Computed values

formula; symmetry; system; measured; functional; remark; result
C2HfN2Nb2Ta; C2/m, monoclinic; -; -; HSE12s; -; calculated energy gap 0.00 eV
Cu5Pt; P2/m, monoclinic; -; -; r2SCAN meta-GGA; -; "near-Fermi-level density of states (DOS, window half-width ≈ 0.2 eV) 0.301 states/eV per atom; isotropic shear modulus μ (Hill approximation) 61.45 GPa; Hill-averaged Young's modulus 165.5 GPa; ν (Hill average) 0.346; longitudinal acoustic velocity (polycrystalline average) 4.747 km s⁻¹; polycrystalline transverse sound velocity 2.302 km s⁻¹"
OSb3Se3; P63/m, hexagonal; -; -; GGA-PBEsol; -; atomic volume 25.6 Å3/atom
Ga5In2P6Sb; R3m, rhombohedral; -; -; PET-OMat-S (machine-learned potential); -; "C44 21.88 GPa; ν (Hill average) 0.291; Vickers hardness HV from an empirical formula 4.612 GPa; longitudinal acoustic velocity (polycrystalline average) 4.829 km s⁻¹; polycrystalline transverse sound velocity 2.621 km s⁻¹; θD^el 303.4 K"
B12Pu; Fm-3m, cubic; -; a = 7.484 Å (fcc), density = 5.842 g/cm³ (fcc); GGA-PBEsol; -; "unit-cell edge length a 7.417 Å; D_calc 6.085 g/cm³; average distance from each atom to its closest neighbor 1.778 Å"
Cd2HgMgSTe3; Pm, monoclinic; -; -; M06-2X; -; calculated energy gap 2.98 eV
Ba2CoOsO6; I4/mmm; on the lattice of Sr2CoOsO6; -; GGA-PBEsol; -; "average distance from each atom to its closest neighbor 2.081 Å; mean Ba-site bond distance (CN = 12) 2.756 Å"
NiSi2Ti2; P4/mbm, tetragonal; -; -; WC; -; calculated energy gap 0.00 eV
CrIr2Ni9; P4/mmm; -; -; optB88-vdW; doubtful: it includes the strain energy of another functional's geometry; formation energy from the elements 0.03 eV per atom
cubic O3SrV; Pm-3m, cubic; +1.5% [110] uniaxial strain, lateral dimensions fixed; -; GGA-PBEsol; doubtful; net spin moment 0.06 μ_B/atom
CaCl4I2RbV; C2, monoclinic; AFM, alternating (110) planes; -; HSE06 hybrid DFT; -; calculated energy gap 2.68 eV
ramsdellite O2Ti; Pnma, orthorhombic; (100) biaxial strain, ε = -1%; -; SevenNet-0 (machine-learned potential); -; "energy relative to the unstrained structure 1.449 meV/atom; mean in-plane normal stress in the tension-positive convention -1.941 GPa"
Mn2Rh3Sb; P-3m1; -3% biaxial strain in the (0001) plane; -; r2SCAN meta-GGA; -; atomic volume 14.5 Å3/atom
AuCd4In2Ir; P-6m2, hexagonal; -; -; r2SCAN meta-GGA; doubtful; lattice constant c 8.837 Å
CFe2RuZn; P4/mmm, tetragonal; under uniaxial strain of +3.6% in the [001] direction; -; PBEsol+SOC; -; "near-Fermi-level density of states (DOS, window half-width ≈ 0.2 eV) 0.693 states/eV per atom; largest local spin magnetic moment μ_spin 1.880 μ_B; maximum absolute site-resolved orbital moment m_orb 0.059 μ_B"
SSeTeZn3; Imm2, orthorhombic; -; -; GGA-PBEsol; -; average electron effective mass 0.11 m_0